Formula	Space group	Functional	Calculated min. direct gap [eV]
GeSb₂STe₃	R3m	rev-vdW-DF2	0.342